DFT results

Mg3Pt4Zn in I4/mmm, tetragonal, neutral zinc vacancy, supercell size: 32 atoms by r2SCAN meta-GGA → mean outward shift of the defect site's first shell of neighbours -0.025 Å, largest shift of a host atom 0.110 Å
Ni3InSnSe2 in R-3m, rhombohedral, phosphorus atom occupying a selenium lattice site, site fraction 1/8 by LAK (remark: doubtful: it includes the strain energy of another functional's geometry) → substitution energy 0.0 eV
MgNiSn2(100) surface in Cmmm, orthorhombic, thickness t = 11.5 Å by GAM → density of states within about 0.2 eV of the Fermi level 0.543 states/eV per atom
BaSrPdAl(11-20) surface in R3m, rhombohedral, thickness t = 4.4 Å by r2SCAN+D3(BJ) (remark: doubtful) → density of states within about 0.2 eV of the Fermi level 0.750 states/eV per atom
TiNi2Cu(100) surface in Pmmn, orthorhombic, thickness t = 4.2 Å by DFT (PBEsol) → density of states within about 0.2 eV of the Fermi level 0.715 states/eV per atom
hexagonal zirconium monophosphide in P63/mmc, hexagonal, hafnium atom occupying a zirconium lattice site, site fraction 1/16 by DFT (PBEsol) → substitution energy 0.2 eV
BaTeSe in Imm2, neutral Ba vacancy (next to 3 Se and 4 Te), 36-atom cell, from the pure elements by HSE06 hybrid DFT (remark: doubtful: it includes the strain energy of another functional's geometry) → formation energy 5.5 eV
SrYO in P-1, triclinic, neutral strontium vacancy (12-fold site), 36 atoms per supercell, pure elements as reference by SevenNet-0 (machine-learned potential) → formation energy 0.4 eV
Ag2In3Bi(110) surface in Fmm2, orthorhombic, thickness t = 9.9 Å by r2SCAN meta-GGA → density of states within about 0.2 eV of the Fermi level 0.335 states/eV per atom
Mg2Ir5B2As in P4/mbm, tetragonal, neutral magnesium-on-iridium antisite (14-fold site), 40 atoms per supercell, pure elements as reference by HSE06 hybrid DFT (remark: doubtful: it includes the strain energy of another functional's geometry) → formation energy 1.2 eV
Fe4CoPd2Ni in P4/mmm, tetragonal, neutral nickel vacancy, supercell size: 32 atoms by r2SCAN meta-GGA → density of states within about 0.4 eV of the Fermi level 0.732 states/eV per atom, spin polarisation near the Fermi level -65.80 %, net spin moment of the cell 60.55 μB, largest spin moment on one atom 3.167 μB
MgC2 (magnesium acetylide) in P42/mnm, tetragonal, (100) surface, thickness t = 7.8 Å by DFT-LDA → electron affinity 4.1 eV
PtPd4Cu3 in Pmma, orthorhombic, neutral palladium vacancy (site 2 of 2), 32 atoms per supercell, pure elements as reference by HSE06 hybrid DFT (remark: doubtful: it includes the strain energy of another functional's geometry) → formation energy 1.5 eV
SrMgCu2Ga2 in C2/m, monoclinic, indium atom occupying a magnesium lattice site, site fraction 1/4 by HSE06 hybrid DFT (remark: doubtful: it includes the strain energy of another functional's geometry) → substitution energy 0.4 eV
L12 Pt3Ag in Pm-3m, cubic by r2SCAN meta-GGA → lattice constant a 3.967 Å [expt.: a = 3.89 Å (L1_2)]
PdSn5 in Fmmm, orthorhombic, cobalt atom occupying a palladium lattice site, site fraction 1/4 by r2SCAN meta-GGA → density of states within about 0.4 eV of the Fermi level 0.474 states/eV per atom
FeCo7Ni2 in P3m1, trigonal by r2SCAN meta-GGA → density of states within about 0.4 eV of the Fermi level 0.757 states/eV per atom, spin polarisation near the Fermi level -65.72 %, largest spin moment on one atom 2.858 μB
LiScC2O6 in R-3, rhombohedral, boron atom occupying a carbon lattice site, site fraction 1/8 by r2SCAN meta-GGA → net spin moment of the cell 1 μB, largest spin moment on one atom 0.203 μB
ZrSe2I2, hafnium atom occupying a zirconium lattice site in a sheet, with 25% hafnium by HSE12s → theoretical widest gap near the Fermi level 2.172 eV, theoretical gap between filled and empty levels 2.172 eV
Sr3Ga2Al2 in C2/m, Cd substituting for Al, 1 in 8 by r2SCAN meta-GGA → substitution energy 0.2 eV
NaN3 (sodium azide) in C2/m, monoclinic by r2SCAN+D3(BJ) → hole mass (harmonic mean over directions) 2.210 m_e
Ca2YCu4Ge4 in C2/m, monoclinic, strontium atom occupying a calcium lattice site, site fraction 1/6 by WC → density of states within about 0.4 eV of the Fermi level 0.424 states/eV per atom
Ca3Ni2Ga4 in C2/m, monoclinic by PET-OMat-S (machine-learned potential) → volume 21 Å³ per atom
Mg3GeSi4N8 in C2, monoclinic, neutral silicon vacancy (site 2 of 3), 32 atoms per supercell, pure elements as reference by MACE-MPA-0 (machine-learned potential) → formation energy 5.2 eV